According to r²SCAN+rVV10, Ag adatom on free-standing 1H-phase MoS2 monolayer under 6% biaxial tension with a top-face and a bottom-face S vacancy placed as close as possible (relaxed adsorption geometry) (remark: this method missed its lab check) has a normal distance to the central plane of the 2D layer of 1.94 Å.
At the PBEsol level, (Ca, Si)-codoped w-Al0.67Sc0.33N with Ca on 2.08% and Si on 2.08% of cation sites (0 GPa, Al30Sc16SiCaN48 quasirandom supercell, single configuration) (remark: the same calculation in r2SCAN+rVV10 missed its lab check) shows a square of the thickness-mode electromechanical coupling factor k_t of 23.4 %.
At the LAK on r²SCAN geometries level, a Zn atom (neighbours O at 1.96, 1.99, 2.00, 2.08 and 2.19 Å; nearest metal Ga at 2.79 Å; 4.41 Å from the defect) at interstitial H (charge 0; as H on metal; nearest metals Zn at 1.7 Å, Zn at 1.8 Å, Zn at 2.1 Å, Ga at 3.3 Å and Ga at 3.5 Å) in a-GaZnO (Ga:Zn = 2:1) (remark: a learned potential made the glass; the isotropic part lacks core polarization; this form is never the stable one in HSE06) shows an isotropic value of the ⁶⁷Zn hyperfine A tensor of -22.7 MHz, a principal ⁶⁷Zn hyperfine coupling constant of smallest magnitude of -16.4 MHz, a principal ⁶⁷Zn hyperfine coupling constant of intermediate magnitude of -18.2 MHz and a ⁶⁷Zn hyperfine coupling A_zz (largest-magnitude principal value) of -33.5 MHz.
According to r²SCAN+rVV10, C2H6 adsorbed on bare CoSi2(111), ending in a Si-Co-Si trilayer (coverage 0.91 per nm², intact) has a shortest nonbonded distance from H of the adsorbed species to Si of the substrate surface of 3.16 Å, a largest adsorption-induced change in C-H bond length of 0.003 Å and a maximum adsorption-induced C–C bond length change of 0.000 Å.
At the scalar-relativistic r²SCAN level, an isolated Br⁰–Lu⁰ atom pair (lowest electronic state found, relative to the separated-atom limit) (remark: not checked against measurements) shows an interaction energy at a separation of 1.4 Å of 36.17 eV, an interaction energy at a separation of 1.5 Å of 22.82 eV, an interaction energy at a separation of 1.6 Å of 13.70 eV, an interaction energy at a separation of 1.8 Å of 3.051 eV, an interaction energy at a separation of 2 Å of -1.969 eV and an interaction energy at a separation of 2.2 Å of -4.154 eV.
According to rev-vdW-DF2, the band of the bend of OH bonded to Hf (one mode per cell) at the reacting site before the step O-H* + SiMe3Cl → O-SiMe3* + HCl on hydroxylated (-111) face of monoclinic-phase HfO2 with singly coordinated OH at 2.3 nm⁻² and bridging OH at 2.3 nm⁻² (cell covering 1.3 square nanometres) (remark: not checked against measurements) has an IR intensity per cell with the field normal to the surface of 23 km/mol.
According to r2SCAN, orthorhombic titanium disilicide in Fddd (structure type C54, axis convention c > a > b, shear plane (001), shear direction [010], other σ_ij = 0) has a d(Si–Si) (most elongated Si–Si bond, shear strain γ = 17.5%) of 2.683 Å and a d(Si–Si) (most elongated Si–Si bond, shear strain γ = 21%) of 2.728 Å.
According to LAK + defect scattering theory, substitutional gold in cubic tantalum in Im-3m has a Δρ_0/c in the dilute limit of 4.61 μΩ cm per at.%.
At the ωB97M-V//ωB97X-D3(BJ) level, gaseous H2S (name: hydrogen sulfide) shows an energy of the relaxed cation relative to the cation at the neutral geometry of -0.01 eV.
According to HSE06 on r²SCAN geometries, an O atom (bonded to 2 Ga and 1 Zn; 2.83 Å from the defect) at an O vacancy holding two H (charge 0; as two H on metals; the missing O was bonded to 1 In, 1 Ga and 1 Zn; nearest metals Ga at 1.9 Å, Zn at 2.3 Å, In at 2.5 Å, Ga at 2.8 Å and Ga at 3.1 Å) in InGaZnO4 (amorphous) (remark: such values missed their lab check; a learned potential made the glass; includes a lasting rearrangement of the glass) has a ¹⁷O NMR quadrupolar coupling parameter C_Q of 6.21 MHz.
At the r²SCAN+rVV10 level, monoclinic (P21/c) ZrO2 with Al on 6.25% of the cation sites and W on 3.12% of the cation sites (stress-free, one quasi-random Zr29Al2WO64 cell) shows a β of 98.9 degrees and a volume per cation site of 34.70 Å^3.
At the r²SCAN-D4//ωB97X-D3(BJ) level, the gas-phase oxidative addition Rh(acac)(CO) + NH3 → RhH(acac)(NH2)(CO) (acac: acetylacetonate) (remark: the same calculation in ωB97M-V missed its lab check on activation energies) shows an activation enthalpy at 298 K relative to the separated reactants on the singlet surface of -32.4 kJ mol⁻¹.